EuNi₅In (space group No. 166)
functional: DFT-r2SCAN
R(450 nm): 55 %
R(550 nm): 61 %
R(633 nm): 63 %
R(650 nm): 63 %

Ba₂Al₂Si₃ (space group No. 12)
functional: DFT-r2SCAN
R(450 nm): 44 %
R(550 nm): 41 %
R(633 nm): 43 %
R(650 nm): 43 %

Pt₃Cu₄ (space group No. 44)
functional: DFT-r2SCAN
R(450 nm): 59 %
R(550 nm): 64 %
R(633 nm): 68 %
R(650 nm): 68 %

CmRhIr (space group No. 74)
functional: DFT-r2SCAN
R(450 nm): 58 %
R(550 nm): 63 %
R(633 nm): 67 %
R(650 nm): 67 %

ordered CaMg₀.₅Zn₀.₅ (space group No. 123)
functional: DFT-r2SCAN
R(450 nm): 61 %
R(550 nm): 58 %
R(633 nm): 60 %
R(650 nm): 61 %

Au₂ZnGa (space group No. 15)
functional: DFT-r2SCAN
R(450 nm): 77 %
R(550 nm): 78 %
R(633 nm): 78 %
R(650 nm): 78 %

Er₂Au₂In (space group No. 127)
functional: DFT-r2SCAN
R(450 nm): 47 %
R(550 nm): 51 %
R(633 nm): 68 %
R(650 nm): 68 %

CoNiPt2 (space group P4/mmm)
functional: DFT-r2SCAN
R(450 nm): 63 %
R(550 nm): 65 %
R(633 nm): 63 %
R(650 nm): 63 %

SrZnAl3 (space group Cmcm)
functional: DFT-r2SCAN
R(450 nm): 60 %
R(550 nm): 56 %
R(633 nm): 58 %
R(650 nm): 58 %

SrRh6SiBi3 (space group P-6m2)
functional: DFT-r2SCAN
R(450 nm): 55 %
R(550 nm): 54 %
R(633 nm): 54 %
R(650 nm): 54 %

Y₂Pt₃AgAl₄ (space group No. 115)
functional: DFT-r2SCAN
R(450 nm): 52 %
R(550 nm): 60 %
R(633 nm): 64 %
R(650 nm): 65 %

YZr2Ir2In3 (space group Amm2)
functional: DFT-r2SCAN
R(450 nm): 51 %
R(550 nm): 54 %
R(633 nm): 55 %
R(650 nm): 55 %

Ba3Ag2Zn9 (space group Immm)
functional: DFT-r2SCAN
R(450 nm): 54 %
R(550 nm): 55 %
R(633 nm): 56 %
R(650 nm): 57 %

LaPtGa2Si (space group I4mm)
functional: DFT-r2SCAN
R(450 nm): 52 %
R(550 nm): 56 %
R(633 nm): 56 %
R(650 nm): 55 %

Y₈PtGe₃Te₄ (space group No. 166)
functional: r2SCAN+rVV10
R(450 nm): 35 %
R(550 nm): 34 %
R(633 nm): 37 %
R(650 nm): 37 %

La3Rh2PdIn3 (space group P-62m)
functional: DFT-r2SCAN
R(450 nm): 51 %
R(550 nm): 52 %
R(633 nm): 54 %
R(650 nm): 54 %

Hf₂Al₄C₅ (space group No. 166)
functional: DFT-r2SCAN
R(450 nm): 23 %
R(550 nm): 44 %
R(633 nm): 40 %
R(650 nm): 38 %

HfZr₂As₃ (space group No. 71)
functional: DFT-r2SCAN
R(450 nm): 40 %
R(550 nm): 39 %
R(633 nm): 38 %
R(650 nm): 39 %

YPt₅Ge₂ (space group No. 71)
functional: DFT-r2SCAN
R(450 nm): 51 %
R(550 nm): 54 %
R(633 nm): 56 %
R(650 nm): 56 %

Y₃Ir₂Ag (space group No. 123)
functional: DFT-r2SCAN
R(450 nm): 34 %
R(550 nm): 47 %
R(633 nm): 59 %
R(650 nm): 60 %

YMgAu (space group No. 189)
functional: DFT-r2SCAN
R(450 nm): 55 %
R(550 nm): 64 %
R(633 nm): 64 %
R(650 nm): 63 %

MgCoRuGe (space group No. 216)
functional: DFT-r2SCAN
R(450 nm): 50 %
R(550 nm): 53 %
R(633 nm): 56 %
R(650 nm): 57 %

Pd3Tl2Se2 (space group R-3m)
functional: DFT-r2SCAN
R(450 nm): 38 %
R(550 nm): 36 %
R(633 nm): 39 %
R(650 nm): 40 %

Ca₂MgCu₃Sn₄ (space group No. 115)
functional: DFT-r2SCAN
R(450 nm): 47 %
R(550 nm): 47 %
R(633 nm): 50 %
R(650 nm): 51 %